Computed values

LDA predicts that Pb incorporated on the Al sublattice (Pb$_{\mathrm{Al}}$) (next to 8 Al and 4 Cu) in Al$_7$Cu (Cm) (1-in-42 replacement) (remark: doubtful: it includes the strain energy of another functional's geometry) has a substitution energy of 1.33 eV.

SevenNet-l3i5 (machine-learned potential) predicts that Ge incorporated on the Al sublattice (Ge$_{\mathrm{Al}}$) (next to 4 Al, 4 Nb and 4 Ti) in Al$_3$MoNbTi$_3$ (P4mm) (1-in-12 replacement) (remark: doubtful: it relaxed to a cell whose proportions differ from the given one's by over 8%) has a substitution energy of -0.37 eV.

OFR2 predicts that C substituting for B in Pd13B2 (P-1) (1 in 4) (remark: doubtful: it includes the strain energy of another functional's geometry) has a substitution energy of 1.48 eV.

GGA-PBEsol gives Ti incorporated on the Y sublattice (Ti$_{\mathrm{Y}}$) (site 1 of 2) in N$_7$Sc$_4$Y$_3$ (R$\bar{3}$m) (1-in-9 replacement) (remark: doubtful: it relaxed to a cell whose proportions differ from the given one's by over 8%) a substitution energy of -0.20 eV.

HSE gives Ti substituting for Al (site 9 of 9) in InAl9Sb10 (P1) (1 in 18) a substitution energy of 0.79 eV.

r²SCAN gives Ge substituting for Al (site 2 of 3) in Ga2Al3N2P3 (P1) (1 in 9) a substitution energy of 2.38 eV.

GGA-PBEsol gives Pb incorporated on the In sublattice (Pb$_{\mathrm{In}}$) in BaHInSn (P3m1) (1-in-9 replacement) (remark: doubtful) a substitution energy of 0.87 eV.

r2SCAN+rVV10 predicts that Lu incorporated on the Sc sublattice (Lu$_{\mathrm{Sc}}$) in strontium scandate (Cmcm) (1-in-12 replacement) has a substitution energy of 0.17 eV.

r2SCAN+rVV10 gives Al incorporated on the Co sublattice (Al$_{\mathrm{Co}}$) in CaCoGa$_4$ (P2$_1$/m) (1-in-4 replacement) a substitution energy of 0.41 eV.

HSE gives Ga incorporated on the Au sublattice (Ga$_{\mathrm{Au}}$) in AuBa$_2$Zn$_3$ (Fmmm) (1-in-4 replacement) (remark: doubtful) a substitution energy of 0.53 eV.

HSE predicts that Bi incorporated on the Ge sublattice (Bi$_{\mathrm{Ge}}$) (site 3 of 6) in CGe$_6$Si$_3$ (Cm) (1-in-18 replacement) has a substitution energy of 1.96 eV.

r2SCAN+SOC gives W incorporated on the Mo sublattice (W$_{\mathrm{Mo}}$) (site 1 of 3) in Mo$_3$S$_3$Te$_5$V (P1) (1-in-6 replacement) (remark: doubtful: it includes the strain energy of another functional's geometry) a substitution energy of 0.50 eV.